Simulation summary

compound & symmetry & theory & E_form [eV atom⁻¹] \\
\hline
MgB2O4 & C2/c & r2SCAN+rVV10 & -2.8 \\